Simulation summary

Task: estimate the PBEsol result for UAl3 in Pm-3m (+0.75% uniaxial strain along [001]) (remark: not the ground state).
Answer: theoretical band gap 0.00 eV
When unstrained UAl3 (Pm-3m) is measured, the band gap is 0 eV (a metal, no gap).

Task: estimate the HSEsol result for tetragonal MgMnCu2N in P4/mmm.
Answer: theoretical band gap 0.00 eV

Task: estimate the rev-vdW-DF2 result for triclinic FeTeCl7 in P1.
Answer: theoretical band gap 1.12 eV

Task: estimate the B3LYP result for PbCd3SeTe3 in Pmm2 (+1% biaxial strain in the (001) plane, other dimensions held).
Answer: theoretical band gap 2.07 eV

Q: What does rev-vdW-DF2 give for rhombohedral ReTiS4 in R3m?
A: The theoretical band gap is 0.00 eV.

Task: estimate the HSE06 result for tetragonal CsKCu2C4 in P4/mmm (+1.5% (001) biaxial strain, out-of-plane dimension fixed).
Answer: theoretical band gap 3.10 eV

Q: What does DD-r2SCANH give for tetragonal NaLiRaSnSe4 in I-4?
A: The theoretical band gap is 3.50 eV.

Q: What does HSE06 give for Sr2Pb4O4BrCl3 in P1 (-3% biaxial strain in the (001) plane, other dimensions held)?
A: The theoretical band gap is 3.15 eV.